DFT results

crystal; system; method; remark; result
Si-site B at the Σ11 symmetric tilt grain boundary with (113) boundary plane and [1-10] tilt axis in fluorite CoSi2; solute coverage of one atom per 0.94 nm²; PBEsol; "not checked against measurements; the fracture surfaces are metastable"; Rice-Wang change in work of separation per solute atom, solute at its most stable site on either fracture surface (negative if embrittling) 0.04 eV
aluminum at a Σ = 7 (111) twist boundary in an fcc copper bicrystal; solute coverage of one atom per 1.16 nm²; RPBE; only its sign in r2SCAN was checked against measurements; Rice-Wang change in work of separation per solute atom, solute at its most stable site on either fracture surface (negative if embrittling) 0.02 eV
Mg at the Rh(111)/TiN(111) coincidence interface with Ti-terminated TiN; area per solute 1.00 nm², supercell with 16:13 surface cells, rotation angle 13.9°, in-plane strains in TiN of -0.4% and -0.4%; PBEsol; "the same calculation in r2SCAN missed its lab check; an idealized interface, with no sites tried inside the TiN; the conductor would break within itself first"; effect of solute on work of separation, per solute atom, Rice-Wang (positive = cohesion-enhancing, negative = embrittling), TiN-side fracture surface carrying the solute 0.43 eV
oxygen at the coincidence-lattice interface of ruthenium (0001) with the titanium-terminated (111) face of TiN; area per solute 1.01 nm², supercell with 16:13 surface cells, rotation angle 13.9°, in-plane strains in TiN of 0.3% and 0.3%; PBEsol; "the same calculation in r2SCAN missed its lab check; an idealized interface, with no sites tried inside the TiN; the conductor would break within itself first"; solute-induced change in the work of separation per solute atom in the Rice-Wang model, solute on the Ru side after fracture (negative = embrittling) -0.73 eV
Al substituting for Co at the coincidence interface of Si-terminated CoSi2(111) with N-terminated WC-type TaN(0001); area per solute 0.86 nm², supercell with 7:12 surface cells, rotation angle 10.9°, in-plane strains in TaN of -2.2% and -2.2%; PBEsol; "the same calculation in r2SCAN missed its lab check; an idealized interface, with no sites tried inside the TaN; a lower structure may exist; the clean interface may be only metastable; the conductor would break within itself first; the fracture surfaces are metastable"; effect of solute on work of separation, per solute atom, Rice-Wang (positive = cohesion-enhancing, negative = embrittling), CoSi2-side fracture surface carrying the solute 0.52 eV
Mn substituting for Si at the (011) twin boundary in MnP-type NiSi; one solute atom per 0.66 nm²; r²SCAN; not checked against measurements; "Rice-Wang change in work of separation per solute atom, solute at its most stable site on either fracture surface (negative if embrittling) -0.56 eV; areal change in separation energy caused by the solute, for the most favorable site on either fracture surface -0.14 J/m^2; free-surface segregation energy ΔE_seg^FS in NiSi, relative to the solute on a substitutional bulk site, for the most stable site on either fracture surface (negative = segregation favored) -0.44 eV"
B20 CoSi(001)/TiN(111) CSL heterointerface (N-terminated TiN) with interstitial F; area per solute 1.15 nm², supercell with 6:15 surface cells, rotation angle 0°, in-plane strains in TiN of 1.5% and -2.4%; RPBE; "the same calculation in r2SCAN missed its lab check; an idealized interface, with no sites tried inside the TiN; the host has moments that may be an artifact; the interface was relaxed in a higher electronic state"; effect of solute on work of separation, per solute atom, Rice-Wang (positive = cohesion-enhancing, negative = embrittling), CoSi-side fracture surface carrying the solute -3.00 eV
F segregated at the Σ5 (210)[001] symmetric tilt grain boundary in fcc Rh; solute coverage of one atom per 0.81 nm²; RPBE; only its sign in r2SCAN was checked against measurements; Rice-Wang change in work of separation per solute atom, solute at its most stable site on either fracture surface (negative if embrittling) -2.95 eV
Nb at the Σ11 (113)[1-10] symmetric tilt grain boundary in bcc Mo; one solute atom per 0.99 nm²; r²SCAN; only its sign was checked against measurements; "Rice-Wang change in work of separation per solute atom, solute at its most stable site on either fracture surface (negative if embrittling) 0.45 eV; areal change in separation energy caused by the solute, for the most favorable site on either fracture surface 0.07 J/m^2"
interstitial N at the coincidence interface of B20 CoSi(001) with O-terminated α-quartz SiO2(0001); area per solute 1.54 nm², supercell with 8:7 surface cells, rotation angle 0°, in-plane strains in SiO2 of 2.9% and 1.8%; RPBE; "the same calculation in r2SCAN missed its lab check; an idealized interface, with no sites tried inside the SiO2; the partner has distorted; the host has moments that may be an artifact; the interface was relaxed in a higher electronic state; the conductor would break within itself first; the fracture surfaces are metastable; the bare oxygen-rich face may have a lower form"; effect of solute on work of separation, per solute atom, Rice-Wang (positive = cohesion-enhancing, negative = embrittling), CoSi-side fracture surface carrying the solute -0.33 eV
Re at the coincidence interface of Mo(110) with β-Si3N4(0001); one solute atom per 1.05 nm², matched at 15:2 surface cells, rotated by 19.5°, Si3N4 strained by 3.6% and 1.5%; RPBE; "the same calculation in r2SCAN missed its lab check; an idealized interface, with no sites tried inside the Si3N4; the fracture surfaces are metastable; includes a transfer of charge that parted faces wouldn't have"; effect of solute on work of separation, per solute atom, Rice-Wang (positive = cohesion-enhancing, negative = embrittling), Si3N4-side fracture surface carrying the solute 1.57 eV
silicon at the coincidence-lattice interface of molybdenum (110) with the nitrogen-terminated (111) face of TiN; area per solute 0.98 nm², supercell with 14:13 surface cells, rotation angle 0.8°, in-plane strains in TiN of 0.2% and -2.7%; RPBE; "the same calculation in r2SCAN missed its lab check; an idealized interface, with no sites tried inside the TiN; the fracture surfaces are metastable"; effect of solute on work of separation, per solute atom, Rice-Wang (positive = cohesion-enhancing, negative = embrittling), TiN-side fracture surface carrying the solute -1.24 eV
In-doped Σ7 (21-30)[0001] symmetric tilt grain boundary of hcp Ru; solute coverage of one atom per 0.61 nm²; r²SCAN; "only its sign was checked against measurements; the host has moments that may be an artifact"; "Rice-Wang change in work of separation per solute atom, solute at its most stable site on either fracture surface (negative if embrittling) -1.03 eV; areal change in separation energy caused by the solute, for the most favorable site on either fracture surface -0.27 J/m^2"
Sn at the coincidence interface of Cu(111) with N-terminated WC-type TaN(0001); one solute atom per 0.66 nm², matched at 4:3 surface cells, rotated by 30°, TaN strained by -0.6% and -0.6%; r²SCAN; "this method missed its lab check; an idealized interface, with no sites tried inside the TaN; may not be fully relaxed; the fracture surfaces are metastable"; "effect of solute on work of separation, per solute atom, Rice-Wang (positive = cohesion-enhancing, negative = embrittling), TaN-side fracture surface carrying the solute -2.01 eV; segregation-induced change in W_sep per unit area (solute staying on the TaN fracture surface) -0.48 J/m^2"
H at the coincidence interface of Ru(0001) with two sheets of graphene; 0.82 nm² per solute atom, 13:16 coincidence of surface unit cells, 13.9° in-plane rotation, strain in graphene of -1% and -1%; rev-vdW-DF2; "the same calculation in r2SCAN missed its lab check; an idealized interface, with no sites tried inside the graphene"; Rice-Wang work-of-separation change ΔW_sep per segregated atom ending up on the exposed graphene (positive if strengthening) 1.71 eV
Cl substituting for Co at the coincidence interface of Si-terminated CoSi2(111) with β-Si3N4(0001); area per solute 0.49 nm², supercell with 4:1 surface cells, rotation angle 0°, in-plane strains in Si3N4 of -1.2% and -1.2%; RPBE; "the same calculation in r2SCAN missed its lab check; an idealized interface, with no sites tried inside the Si3N4; the fracture surfaces are metastable"; effect of solute on work of separation, per solute atom, Rice-Wang (positive = cohesion-enhancing, negative = embrittling), CoSi2-side fracture surface carrying the solute -2.40 eV